At the binary-encounter-Bethe (BEB) theory on Hartree-Fock orbitals with an ωB97M-V threshold level, gaseous CHF2O (name: difluoromethoxy radical) shows a total electron ionization (EI) cross-section maximum of 4.85 Å².
At the ωB97M-V/SMD//B3LYP-D4 level, aqueous Si–N hydrolysis of the Si(NHSiH₃)₂(OH)-NHSiH₃ cluster model of SiN_x with water as the attacking species (neat H₂O, direct path not via an adduct, 3 added explicit H₂O) (remark: this method missed its lab check; the change with temperature is unreliable; ωB97M-V's Si-N barriers are far below those from measured etch rates) shows an activation free energy at 80 °C (largest rise from the reactants or any earlier minimum) of 109.5 kJ mol⁻¹, a log10(k_Eyring/s⁻¹) per bond at 80 °C in pure water of -3.3, an activation free energy at 160 °C (largest rise from the reactants or any earlier minimum) of 123.5 kJ mol⁻¹ and a log10(k_Eyring/s⁻¹) per bond at 160 °C in pure water of -1.9.
At the LAK on r2SCAN geometries level, Si-site-doped SiGe (F-43m) with 3.7×10²⁰ P atoms per cm³ (1.56% of that sublattice) (ordered alloy, neutral dopants in a periodic supercell, undoped r2SCAN lattice parameters, without SOC) (remark: the same calculation in HSE06 missed its lab check) shows a theoretical doped-minus-undoped band gap difference using the host-like band edges of -0.014 eV.
At the rev-vdW-DF2 level, an adlayer of atomic Si on Ir(211) (1.09 nm² cell) shows a ΔE_f per adsorbate at 12.8 nm^-2 vs. SiH₄(g) and H₂(g), mean of -1.34 eV.
According to RPBE on rescaled rev-vdW-DF2 geometries, Sb in place of one Si atom in the top plane of the Si-terminated CoSi2(111) surface (remark: the same calculation in rev-vdW-DF2 missed its lab check on pure metals; the thin clean slab is slightly more stable with its upper planes slid) has a ΔE_sub (Sb from SbH₃(g) − 3/2 H₂(g), Si to Si(s)) of -1.48 eV and a segregation energy ΔE_seg referenced to a like site 6.1 Å beneath the surface (negative values favour this site) of -2.20 eV.
According to HSE06 (partly with r2SCAN force constants) + T-matrix and Boltzmann transport, an interstitial O atom in aluminum nitride AlN (1 × 10²⁰ cm⁻³ defects in the +1 charge state, 1 unpaired electron each, excluding scattering by free carriers) (remark: the same calculation in r2SCAN missed its lab check on dopants that give free carriers; the defect's scattering is probably a little low; leaves out scattering by the defect's spin or reorientation) has a mean phonon relaxation rate due to defect scattering at 2 THz of 0.33 ns⁻¹, a mean phonon relaxation rate due to defect scattering at 3 THz of 2.2 ns⁻¹, a mean phonon relaxation rate due to defect scattering at 4 THz of 11 ns⁻¹, a mean phonon relaxation rate due to defect scattering at 6 THz of 180 ns⁻¹, a mean phonon relaxation rate due to defect scattering at 8 THz of 120 ns⁻¹ and a mean phonon relaxation rate due to defect scattering at 12 THz of 68 ns⁻¹.
According to r2SCAN+rVV10, the reaction PhSH → SPh* + H* (by S-H scission; PhSH = benzenethiol) on pristine Mo(110) (supercell area of 1.12 nm²) (remark: not checked against measurements) has an energy of the adsorbed products relative to the separated reactants of -5.61 eV.
According to PBE0-D3(BJ)//ωB97X-D3(BJ), the gas-phase bond fission of SnF₂Cl yielding SnFCl + F (remark: not checked against measurements) has an energy required to break the bond at T = 0 K of 2.72 eV.
According to r2SCAN+rVV10, a rearranged form of amorphous Si3N4 with NH2 and NH, after replacing 1.7 NH2 per nm² by F (1.16 nm² cell) (remark: one patch of a glass that a learned potential made) has a valence band maximum of the slab's upper half relative to vacuum of -5.49 eV and a LUMO energy of the top half of the slab with respect to the vacuum level of -1.09 eV.
According to r2SCAN, an O atom (bonded to 2 In and 1 Ga; 3.07 Å from the defect) at an O vacancy (charge +2; the missing O was bonded to 1 In, 2 Ga and 1 Zn; nearest metals Ga at 2.2 Å, Ga at 2.2 Å, In at 2.3 Å, Zn at 2.7 Å and In at 3.3 Å) in amorphous InGaZnO4 (remark: not checked against measurements; a learned potential made the glass; without the cell's charged background, about 0.2 eV higher per unit of positive charge; with the core hole its sign may differ) has an O 1s binding energy shift in the initial-state approximation, relative to the O mean in the pristine film of -0.25 eV and a ΔE_B(O 1s, initial state) with respect to the same site in the defect-free cell of 0.40 eV.
According to HSE06 on r2SCAN geometries, an O atom (bonded to 1 In, 1 Ga and 1 Zn at 1.84 to 2.05 Å) (the higher in coupling of 2 such) in amorphous mixed oxide of indium, gallium and zinc in the atomic proportions 2:2:1 (pristine, quenched model 6) (remark: such values missed their lab check; a learned potential made the glass) has a ¹⁷O NMR quadrupolar coupling parameter C_Q of 5.66 MHz.
According to PBE0-D3(BJ)//ωB97X-D3(BJ), gaseous BH3(AsH3) (name: (arsine)trihydridoboron) (remark: not checked against measurements) has a vertical ionization potential of 11.02 eV, an adiabatic ionization potential of 9.37 eV, an adiabatic electron affinity (anion is a weakly bound complex of fragments) of 0.45 eV and an anion vertical detachment energy (anion consists of loosely bound fragments) of 2.66 eV.
At the transition-state theory on RPBE//r2SCAN+rVV10 level, the reaction GeH4(g) → GeH3* + H* (dissociative adsorption; GeH3 goes to the Ge atom and H to the Sn atom) at the two atoms of one dimer (bare Ge and bare Sn) on hydrogen-passivated (2×1) reconstruction of the germanium (001) surface, outside the reaction site (surface supercell of 2.56 nm²) (remark: r2SCAN+rVV10 missed its lab check on barriers) shows a log10 of the gas-surface reaction rate in s⁻¹ per free site at a reactant gas pressure of 1 Torr and 300 °C of -6.9, a log10 of the gas-surface reaction rate in s⁻¹ per free site at a reactant gas pressure of 1 Torr and 400 °C of -5.4 and a log10 of the gas-surface reaction rate in s⁻¹ per free site at a reactant gas pressure of 1 Torr and 500 °C of -4.3.
At the r2SCAN on r2SCAN+rVV10 geometries level, intact adsorbed SiH2I2 on clean Si(100)-p(2×2) with buckled dimers (adsorbed at an areal density of 0.85/nm²) (remark: at best metastable, as a reacted form is lower) shows a vacuum level (VL) shift due to the adsorbate, referenced to the adsorbate-free surface of -0.54 eV.
According to HSE06, an interstitial Pd atom in C in Fd-3m (remark: a lower state may be missing; not converged with the cell's size; this method missed its lab check on levels) has a zero-phonon line (ZPL) for hole capture at q = -1 of 3.20 eV, a relaxation energy E_rel (hole capture, initial charge -1) of 0.20 eV, a ⟨ħω⟩ (h⁺ capture, initial q = -1) of 96 meV, a S (Huang–Rhys, lower bound) for h⁺ capture at q = -1 of 2.1, a ΔE_b (classical, nonradiative hole capture, q = -1) of 11.38 eV and an emission maximum assuming radiative hole capture by a center of charge -1 of 3.00 eV.
At the RPBE on rescaled r2SCAN geometries level, a free-standing (11-20) nanofilm (thickness 1.1 nm) of Os in P6₃/mmc (8-layer slab) (remark: not checked against measurements; the relaxation wasn't fully converged) shows an energy ΔE above the bulk crystalline phase (T = 0 K) of 0.629 eV per atom and an excess energy normalized by the nominal surface area at 0 K of 3.87 J/m^2.